Computed values

[r²SCAN] RhTa3S6 (P6_322, No. 182): states at Fermi level with spin-orbit coupling = 0.35 per eV per atom, cohesive energy with spin-orbit coupling = 5.67 eV/atom
[r²SCAN] SrPdAgSb2 (P4/nmm, No. 129): states at Fermi level with spin-orbit coupling = 0.32 per eV per atom
[r²SCAN] Mg14NiBi (P-6m2, No. 187): states at Fermi level with spin-orbit coupling = 0.40 per eV per atom
[r²SCAN] La5Rh2Bi (I4/mcm): states at Fermi level with spin-orbit coupling = 0.73 per eV per atom
[r²SCAN] Na2Sc2Bi2O (I4/mmm): states at Fermi level with spin-orbit coupling = 0.08 per eV per atom
[r²SCAN] Ru4PtGa5 (P4/mmm, No. 123): states at Fermi level with spin-orbit coupling = 0.64 per eV per atom